Computed values

Calculations on Ga2Al2Sb2O9 in Pbam with r2SCAN+U yield a κ_L along a at room temperature (BTE, r2SCAN+U) of 3.68 W m-1 K-1, a b-axis κ_L at room temperature from the phonon BTE with r2SCAN+U of 4.68 W m-1 K-1, a κ_ph ∥ c (300 K, BTE, r2SCAN with Hubbard U) of 6.54 W m-1 K-1, a maximum directional κ_L at room temperature from the r2SCAN+U phonon Boltzmann transport equation of 6.54 W m-1 K-1, a thermal-conductivity-weighted median phonon mean free path Λ_50 at room temperature (Boltzmann transport, r2SCAN with Hubbard U) of 44.8 nm and an orientation-averaged κ_ph at room temperature with all elements monoisotopic (Boltzmann transport, r2SCAN with a Hubbard U correction) of 5.02 W m-1 K-1.
With PBEsol, we obtain for Ta5W11 in Pm, monoclinic a cell volume per atom of 16 Å³/atom.
With r2SCAN+rVV10, we obtain for RaTaSe3 in P63/mmc, hexagonal a cell volume per atom of 27 Å³/atom.
Calculations on ilmenite-type zinc metastannate in R-3, rhombohedral with r2SCAN+U yield a four-phonon contribution to the total scattering rate of heat-carrying phonons at room temperature (BTE, r2SCAN+U) of 13.0 %.
With r2SCAN, we obtain for the (101) surface of BaAg2Sn2 in I4/mmm a γ_surf of 0.7 J m-2.
With r2SCAN, we obtain for τ-MnAl in P4/mmm a bulk modulus B_0 of 97 GPa.
Calculations on MgHg2ZnSe4 in I-4, tetragonal with r2SCAN yield a heat of formation of -0.7 eV/atom.
Calculations on CdP in Pbca, orthorhombic (spin polarisation off) with r2SCAN yield a cell volume per atom of 22 Å³/atom.
Calculations on the (110) face of Ba3Ge2B6O16 in P-1, triclinic with r2SCAN (remark: may be polar) yield a γ_surf of 0.8 J m-2.
When In4Se3 (Pnnm) is measured, the band gap is 0.65 eV. With DD-RSH-CAM with spin-orbit coupling, we obtain for In4Se3 in Pnnm a theoretical electronic band gap of 0.6 eV.
With r2SCAN, we obtain for the (210) face of TaFeGe in Pnma, orthorhombic a vacuum work function of 4.6 eV.
With r2SCAN+rVV10, from the optical spectrum, we obtain for Li3YIn4 in Im-3m a free-carrier plasma energy of 4.01 eV.